Computed values

Compound	Space group	Case	Theory	Result
spinel MnIn2O4	-	+0.75% biaxial strain in the (001) plane	PBE+U	largest spin moment on one atom 4.702 μB
Mn2SeSO8	Amm2	spins ferromagnetic	r²SCAN	largest spin moment on one atom 4.579 μB
MnZrO3	R-3	-0.8% uniaxial strain along [1-100]	GGA-PBEsol	largest spin moment on one atom 4.376 μB; energy relative to the unstrained cell 0.422 meV/atom; uniaxial stress, positive in tension -1.283 GPa
CoNiZn8O10	Cm	-	PBE+U	largest spin moment on one atom 2.700 μB
Rb3Mg2NiF9	P63/mmc	-	r²SCAN	largest spin moment on one atom 1.780 μB
CuIn2Al3O8	Cm	-	r²SCAN	largest spin moment on one atom 0.070 μB
Co2Cr2O7	Fdd2	-	PBE+U	largest spin moment on one atom 2.860 μB
VTaO4	P-4m2	at 3 GPa	GGA-PBEsol	largest spin moment on one atom 1.829 μB